DFT results

## a free-standing (010) film of 6 cation layers cut from monoclinic (P21/c) Hf0.5Zr0.5O2, Hf and Zr in alternate planes, at +3% biaxial strain, bare
r2SCAN+rVV10 results
remark: not checked against measurements; the k-mesh can miss a band edge
electron affinity from the bulk band edge for the surface with the higher vacuum level: 3.86 eV
χ (bulk CBM, lower-E_vac side): 3.78 eV